compound	symmetry	system	theory	remark	cell volume per atom [Å³ per atom]
TiMoSe4	No. 187	+0.75% uniaxial strain along [0001]	GFN1-xTB (tight binding)	doubtful: it relaxed to a cell whose proportions differ from the given one's by over 8%	20.0